First-principles data

Task: estimate the DFT-r2SCAN result for C in an interstitial position in cubic Sc2O3 (#206).
Answer: distance from the C atom to its nearest neighbour, O (charge +4) 1.28 Å and distance from the C atom to its nearest neighbour, O (charge +1) 1.39 Å

Q: What does DFT-HSE06 give for C on the Zr site in m-ZrO2 (remark: this charge state isn't settled)?
A: The distance from the C atom to its nearest neighbour, O (charge +4) is 1.26 Å, the displacement of the C atom from the lattice site (charge +4) is 1.26 Å, the distance from the C atom to its nearest neighbour, O (charge +2) is 1.28 Å, the displacement of the C atom from the lattice site (charge +2) is 1.34 Å, the distance from the C atom to its nearest neighbour, O (charge +1) is 1.27 Å and the displacement of the C atom from the lattice site (charge +1) is 1.33 Å.